pristine Cu(111), surface Cu atom (bonded to H and 9 Cu, and to Ge of the adsorbate; 0.1 Å above the adsorbate-free surface's top heavy atom; one of 2 alike) beside the adsorbed product of the step GeH4 → GeH3* + H*, surface coverage 1.14 nm⁻²
functional: RPBE ΔSCF on r2SCAN+rVV10 geometries
remark: its lab check passed, but had no case like this; the product may have lower forms
Cu 2p3/2 core-level binding energy relative to E_F (calibrated against one experimental peak): 932.84 eV
Cu 2p3/2 BE shift from the substrate signal: 0.03 eV